DFT results

Within DFT (r2SCAN), Ta_Cu⁰ (next to 3 Cu, 8 Ni and 1 Ta) in Ta-Ni-Cu compound TaNi₆Cu₅ in P2/m, #10 (24-atom supercell) is found to have a density of states within about 0.4 eV of the Fermi level of 0.511 states/eV per atom.
Within r²SCAN+D4, Au4AgZn2Al in R-3m is found to have a density of states within about 0.4 eV of the Fermi level of 0.251 states/eV per atom.